Calculations on Ti3NbN (Pm-3m) with revTPSS yield a heat of formation of -0.76 eV/atom.
Calculations on V2WSi6 (C222) with HSE06 yield a heat of formation of -0.47 eV/atom.